First-principles data

Crystal	Theory	Remark	Ideal work of separation [J/m^2]
Fm-3m Ag(100) on P21/c HfO2(11-1)	r²SCAN+rVV10	this method failed a lab check: work of separation	0.791